Magnéli phase V5O9 [P-1] / r2SCAN+U / heat of formation -2.50 eV per atom [lab value: formation enthalpy = -3380.4 kJ/mol (298 K)]
trigonal La6Al2GeS14 [P3], hole carriers / r2SCAN with spin–orbit coupling / Seebeck coefficient at 600 K and a carrier concentration of 1e+18 cm⁻³ 616 μV K⁻¹ / Seebeck coefficient at 600 K and a carrier concentration of 1e+19 cm⁻³ 419 μV K⁻¹ / Seebeck coefficient at 600 K and a carrier concentration of 1e+20 cm⁻³ 232 μV K⁻¹ / Seebeck coefficient at 600 K and a carrier concentration of 1e+21 cm⁻³ 87 μV K⁻¹
half-Heusler HfCoBi / r2SCAN meta-GGA / largest linear electro-optic coefficient 0.51 pm/V / maximum n³r 39.8 pm/V / highest n³r normalized by the relative permittivity in the field direction 1.50 pm/V / index of refraction 4.267
K2PdC2 [P-3m1] / r2SCAN with spin–orbit coupling / ratio of a-axis electrical conductivity to relaxation time at 900 K without doping 0.00099 ×10¹⁸ per Ω m s / intrinsic electrical conductivity in the c direction divided by the relaxation time at 900 K 0.0065 ×10¹⁸ per Ω m s